Calculated properties

[binary-encounter-Bethe (BEB) theory on G0W0 levels//ωB97X-D3(BJ)] gaseous Si(nPr)Cl2, name: dichloro(propyl)silicon (remark: not checked against measurements): total electron-impact ionization cross section at 10 eV = 0.170 Å², total electron-impact ionization cross section at 12 eV = 0.487 Å², total electron-impact ionization cross section at 15 eV = 2.59 Å², total electron-impact ionization cross section at 20 eV = 7.13 Å², total electron-impact ionization cross section at 30 eV = 13.4 Å², total electron-impact ionization cross section at 50 eV = 18.1 Å²
[optB88-vdW//rev-vdW-DF2] reaction Ti(N(CH3)2)2Cl2* → Ti(CH3NCH2)(N(CH3)2)Cl2* + H* on Al-terminated Al3Ti(110) precovered with 8.6 Cl per nm², 1.4 nm² cell (remark: the same calculation in rev-vdW-DF2 missed its lab check on clean surfaces' barriers; the surface itself rearranges; may include a further rebuilding of the surface; the layer is metastable): activation barrier from the adsorbed reactant = 1.30 eV, energy of the transition state relative to the gas-phase reactant = 0.41 eV
[RPBE at r2SCAN's lattice] rutile GeO2 [P42/mnm], vacancy of O next to interstitial H, charge +1, C2v symmetry, local vibrational mode: the 2nd highest of 3 (remark: the H fills the vacancy): harmonic wavenumber = 996 cm-1
[binary-encounter-Bethe (BEB) theory on G0W0 levels//ωB97X-D3(BJ)] gaseous TaF3(OH), name: trifluoro(hydroxo)tantalum (remark: not checked against measurements): peak total electron-impact ionization cross section = 9.81 Å², electron energy at the peak of the ionization cross section = 103 eV